Calculated properties

Crystal & Symmetry & System & Method & Volume per atom [A^3/atom] \\
\hline
MoO$_{6}$TiV$_{2}$ & R3 & +1.2% biaxial strain in the (11-20) plane & PET-OMat-S (machine-learned potential) & 11 \\